Calculated properties

crystal; symmetry; theory; result
HfTa2NbC4; #10; r2SCAN meta-GGA; "shortest Ta–C bond length 2.23 angstrom; shortest Nb–C bond length 2.27 angstrom; shortest Hf–C bond length 2.28 angstrom"
Pd6Zn5Si; Immm; r2SCAN meta-GGA; "shortest Pd–Si bond length 2.53 angstrom; shortest Pd–Zn bond length 2.60 angstrom"
ZrPt9Zn2; #123; r2SCAN meta-GGA; "shortest Pt–Zn bond length 2.72 angstrom; smallest platinum–platinum separation d_min 2.76 angstrom; shortest Zr–Pt bond length 2.79 angstrom"
BaRuInP; #129; r2SCAN+rVV10; "shortest Ru–P bond length 2.34 angstrom; smallest indium–indium separation d_min 2.89 angstrom; shortest Ba–P bond length 3.35 angstrom"
La2CuAl7; #99; r2SCAN meta-GGA; "shortest Cu–Al bond length 2.42 angstrom; smallest aluminum–aluminum separation d_min 2.56 angstrom; shortest La–Al bond length 3.23 angstrom"
Cs2MoO2S2; #15; r2SCAN+rVV10; "shortest Mo–O bond length 1.75 angstrom; shortest Mo–S bond length 2.22 angstrom; shortest Cs–O bond length 3.00 angstrom"
palladium diarsenide; #15; r2SCAN meta-GGA; shortest Pd–As bond length 2.44 angstrom
SrAu11Ga; #12; r2SCAN meta-GGA; "shortest Au–Ga bond length 2.55 angstrom; smallest gold–gold separation d_min 2.75 angstrom; shortest Sr–Au bond length 3.36 angstrom"
Tl2CaNiF6; #225; r2SCAN+U; "shortest Ni–F bond length 2.02 angstrom; shortest Ca–F bond length 2.24 angstrom; shortest Tl–F bond length 3.01 angstrom"
PtNb4S8; P63/mmc; r2SCAN meta-GGA; "shortest Nb–S bond length 2.45 angstrom; shortest Pt–S bond length 2.47 angstrom"
BiGa2RuO8; #65; r2SCAN meta-GGA; "shortest Ru–O bond length 1.90 angstrom; shortest Ga–O bond length 1.95 angstrom; shortest Bi–O bond length 2.06 angstrom"
Tl3PdF6; #87; r2SCAN meta-GGA; "shortest Pd–F bond length 1.97 angstrom; shortest Tl–F bond length 2.59 angstrom"
KTl2AsBr6; R-3; r2SCAN+rVV10; "shortest As–Br bond length 2.65 angstrom; shortest K–Br bond length 3.18 angstrom; shortest Tl–Br bond length 3.34 angstrom"
NaAlP; #12; r2SCAN meta-GGA; "shortest Al–P bond length 2.42 angstrom; shortest Na–P bond length 2.89 angstrom"
Zr2TiPd3; #74; r2SCAN meta-GGA; "shortest Ti–Pd bond length 2.67 angstrom; shortest Zr–Pd bond length 2.87 angstrom"
Ba2MnPd3As4; #115; r2SCAN meta-GGA; "shortest Pd–As bond length 2.55 angstrom; shortest Mn–As bond length 2.64 angstrom; shortest Ba–As bond length 3.41 angstrom"
YPu4O10; #87; r2SCAN meta-GGA; "shortest Pu–O bond length 2.30 angstrom; shortest Y–O bond length 2.36 angstrom"
LaCo6Ga12; R-3m; r2SCAN meta-GGA; "shortest Co–Ga bond length 2.36 angstrom; shortest La–Ga bond length 3.23 angstrom"
TiMo2Ga; #40; r2SCAN meta-GGA; "shortest Ti–Mo bond length 2.45 angstrom; smallest molybdenum–molybdenum separation d_min 2.50 angstrom; shortest Ti–Ga bond length 2.74 angstrom"
Ca2InSi; #38; r2SCAN meta-GGA; "shortest In–Si bond length 2.70 angstrom; shortest Ca–Si bond length 3.17 angstrom"
Ba2Pt2Ge; #15; r2SCAN meta-GGA; "shortest Pt–Ge bond length 2.61 angstrom; shortest Ba–Pt bond length 3.20 angstrom"
rhombohedral B4C; R-3m; r2SCAN meta-GGA; "smallest carbon–carbon separation d_min 1.33 angstrom; shortest B–C bond length 1.66 angstrom; smallest boron–boron separation d_min 1.71 angstrom"
SrRh2Al2; #129; r2SCAN meta-GGA; "shortest Rh–Al bond length 2.47 angstrom; shortest Sr–Rh bond length 3.24 angstrom"
TiNb14In; #123; r2SCAN meta-GGA; "smallest niobium–niobium separation d_min 2.79 angstrom; shortest Ti–Nb bond length 2.86 angstrom; shortest Nb–In bond length 2.95 angstrom"
ZrGeTe3Se; #36; r2SCAN+rVV10; "shortest Ge–Se bond length 2.48 angstrom; shortest Ge–Te bond length 2.66 angstrom; smallest tellurium–tellurium separation d_min 2.73 angstrom; shortest Zr–Se bond length 2.78 angstrom"
TiRh2Ir; P4/mmm; r2SCAN meta-GGA; "smallest rhodium–rhodium separation d_min 2.70 angstrom; shortest Ti–Ir bond length 2.70 angstrom"
Ba3Bi6GeSe13; #11; r2SCAN+rVV10; "shortest Bi–Se bond length 2.70 angstrom; shortest Ge–Se bond length 2.86 angstrom; shortest Ba–Se bond length 3.27 angstrom"
Mg3Rh4Cu; Pmmm; r2SCAN meta-GGA; "shortest Rh–Cu bond length 2.57 angstrom; shortest Mg–Rh bond length 2.63 angstrom"
HgAlSe; #187; r2SCAN+rVV10; "shortest Al–Se bond length 2.44 angstrom; shortest Hg–Al bond length 2.60 angstrom; smallest mercury–mercury separation d_min 3.69 angstrom"
KPb2LaSe4; #10; r2SCAN+rVV10; "shortest La–Se bond length 3.00 angstrom; shortest Pb–Se bond length 3.03 angstrom; shortest K–Se bond length 3.13 angstrom"
Cs3KCa2F9; #164; r2SCAN meta-GGA; "shortest Ca–F bond length 2.23 angstrom; shortest K–F bond length 2.53 angstrom; shortest Cs–F bond length 3.27 angstrom"
BaNiZn3; #63; r2SCAN meta-GGA; "shortest Ni–Zn bond length 2.43 angstrom; shortest Ba–Zn bond length 3.19 angstrom"